formula	symmetry	case	functional	remark	result	expt.
ZrWC₂	R-3m, No. 166	neutral vacancy on the C sublattice, 28-atom simulation cell	PBEsol	-	average nearest-neighbor outward relaxation at the defect site 0.100 Å; maximum host-atom displacement 0.132 Å	-
Sr₂SnBiP₂	P4mm, No. 99	-	r²SCAN	-	frequency of the lowest Γ-point optical mode (negative values denote imaginary frequencies) 27.94 cm^-1	-
ordered Hf₀.₂₅Zr₀.₇₅O₂	Pmm2, No. 25	F at the O position (site 6 of 6), doped with 12.5% fluorine	LDA	-	calculated largest gap near E_F 3.582 eV; calculated E_LUMO − E_HOMO 0.000 eV	-
TiSi	-	(010) film, about 8 Å thick	PBE	-	density of electronic states g(E) within roughly 0.2 eV on either side of the Fermi level 0.869 states/eV per atom	-
PbGe₂C(11-20) slab	P-6m2, No. 187	slab thickness = 5.9 Å	LDA	doubtful: it includes the strain energy of another functional's geometry	surface formation energy 0.72 J m-2	-
Cd₂ZnCl₆	C2/m, No. 12	-	PBEsol+D3(BJ)	doubtful	m_h* (harmonic average over directions) 1.676 mₑ	-
MnPt2Ni9	P2/m	-	PBE	-	density of electronic states g(E) within roughly 0.4 eV on either side of the Fermi level 1.341 states/eV per atom; spin polarization near the Fermi level -35.87 %; maximum local spin moment 3.226 Bohr magnetons	-
TiGe₃As₄O₂	P1, No. 1	-	MACE-MPA-0 (machine-learned potential)	-	compression modulus 23 GPa	-
wurtzite ZnO	P63mc	neutral Zn vacancy, 36-atom cell, Zn-rich	r²SCAN	-	ΔE_f 6.08 eV	-
Ca6SnPbO2	Fm-3m	-	PBE	-	crystal density 4.338 g/cm3; mean nearest-neighbour (NN) spacing 2.629 Å; lattice parameter a 9.713 Å; Pb–neighbour distance averaged over the 12 closest atoms 3.434 Å; Sn–neighbour distance averaged over the 12 closest atoms 3.434 Å	-
epsilon-FeSi-type NiSi(001) slab	-	slab thickness = 11.2 Å	PBE	-	E_vac − E_F 4.70 eV	NiSi (Pnma): work function 4.82 eV
GeSSe	P3m1, No. 156	2D form, 1 ML	PBE+D3(BJ)	doubtful	electron affinity 5.48 eV	-
ordered MoAs₀.₅P₀.₅(100) slab	Pmn2₁, No. 31	slab thickness = 4.9 Å	PBEsol	-	surface formation energy 1.99 J m-2	-
ordered Hf₀.₅Zr₀.₅As₂	Pmn2₁, No. 31	-	PBEsol	-	density of electronic states g(E) within roughly 0.4 eV on either side of the Fermi level 0.171 states/eV per atom	-
B1 AlAs	-	-	r²SCAN	-	density of electronic states g(E) within roughly 0.4 eV on either side of the Fermi level 0.334 states/eV per atom	-
Th₃Au₄	R-3, No. 148	neutral vacancy on the Au sublattice (site 3 of 3), 28-atom simulation cell	r²SCAN	-	density of electronic states g(E) within roughly 0.4 eV on either side of the Fermi level 0.923 states/eV per atom	-